wurtzite AlN in P63mc, Hf on Al's site next to interstitial H, charge -1, spin 1/2, about C1 symmetry, nucleus: Al with 4 N at 1.88 to 1.90 Å, 3.2 Å from the atom with the most spin | HSE06 (remark: the isotropic part lacks core polarization) | isotropic ²⁷Al hyperfine coupling a: 26.7 MHz | axial ²⁷Al hyperfine coupling b (A∥ = a + 2b): 1.15 MHz